Simulation summary

Ba2CdP2 (Cmc21); r2SCAN; harmonic mean of the directional hole effective masses: 0.404 m₀
HfZr3Sb2P2 (P3m1), -1.5% biaxial strain in the (10-10) plane; HSE06; computed E_gap: 0.0 eV
Ti6AlGa2N3 (C2/m), ordered, space group C2/m, 33% unlike pairs; HSE06; near-Fermi-level density of states (DOS, window half-width ≈ 0.4 eV): 0.318 states/eV per atom
PdPbCl6 (R-3m); PBEsol+DMFT; largest screened d-shell local moment in the paramagnetic phase: 0.007 μ_B; maximum short-time (τ = 0) d-shell moment: 1.060 μ_B